{"formula": "ordered HgBr1.5Cl0.5", "sg": "Pmc21", "xc": "r2SCAN+rVV10", "net magnetic moment [μB per atom]": 0.0}